First-principles data

trigonal BaAl$_2$Si$_2$O$_8$ (space group P-3), (10-10) face, terminated by a half-occupied layer of BaO$_2$, with AlSiO beneath by DFT (r2SCAN) → surface energy 1.50 J/m²
orthorhombic Co$_2$Mn$_3$O$_8$ (space group Pmn2$_1$), (110) face, O-terminated, with Mn (out of MnO), O (out of MnO$_2$), MnO (out of MnO$_2$), O (out of MnO), O and MnO beneath by r2SCAN+U → surface energy 1.65 J/m²